1. V4GaSn (space group P4/mmm), on the lattice of V4GaGe: SevenNet-l3i5 (machine-learned potential) lowest optical-branch frequency at the BZ center (negative for an imaginary mode) 88.07 1/cm
2. B5P3AsSb (space group R3m), +1.8% shear strain between [1-100] and [0001]: r2SCAN nearest-neighbor distance averaged over all atoms 1.997 Å, shortest bond length from P to its first coordination sphere 1.920 Å, longest P–X distance (X = first-shell neighbor) 2.045 Å
3. MgScCu4 (space group F-43m): MS-B86bl E_form -0.25 eV per atom
4. SrTaNO2 (space group I4cm): r2SCAN crystal density 7.930 g/cm^3, nearest-neighbor distance averaged over all atoms 2.068 Å, lattice parameter a 5.582 Å, c-axis length 8.456 Å, mean distance d_avg of the 5 nearest atoms from the Ta site 1.991 Å
5. La3ZnIn2 (space group P4/mmm), +2.25% biaxial strain in the (001) plane: LDA volume 27.4 Å³/atom
6. AlBNAs (space group R3m): PBEsol lowest optical-branch frequency at the BZ center (negative for an imaginary mode) 151.4 1/cm
7. InGaS2 (space group Pmn21): PBEsol reciprocal of the direction-averaged inverse hole effective mass 0.450 m₀, isotropic shear modulus μ (Hill approximation) 25.23 GPa, Hill-averaged Young's modulus 61.15 GPa, maximum phonon frequency at Γ (simulation cell) 356.7 1/cm, mixing energy relative to InS and GaS in the Pnnm structure 8.996 meV/atom, Poisson's ratio νH in the Hill approximation 0.212
8. Ba2MgInZn2Ga4 (space group C222), -1% biaxial strain in the (001) plane: r²SCAN+rVV10+SOC elastic strain energy 1.574 meV/atom, average in-plane normal stress (+ tensile, − compressive) -1.105 GPa
9. VHfTaC3 (space group P-3m1): LDA D(E) averaged from about 0.4 eV below to about 0.4 eV above EF 0.344 states/eV per atom
10. Be2SnSiP4 (space group I-4), +2% biaxial strain in the (001) plane: r2SCAN calculated energy band gap 1.31 eV
11. CdZnS2 (space group Cm): optB88-vdW calculated energy band gap 1.41 eV
12. ZnIn3PSe4 (space group P1): r2SCAN E_form -0.67 eV per atom
13. Cs3CuF6 (space group P-1), at 4 GPa: HSE06 lowest optical-branch frequency at the BZ center (negative for an imaginary mode) 40.01 1/cm
14. AgGaGeO4 (space group I-4): MACE-MPA-0 (machine-learned potential) lowest optical-branch frequency at the BZ center (negative for an imaginary mode) 51.15 1/cm
15. La4AsPI4 (space group C2/m): vdW-DF3-opt1 volume 35.0 Å³/atom
16. AgAuBr2Cl2 (space group P-1), -4.5% biaxial strain in the (001) plane, other dimensions held: r²SCAN+D3(BJ) (remark: without LO-TO splitting) maximum zone-center phonon frequency (no LO-TO splitting) 349 1/cm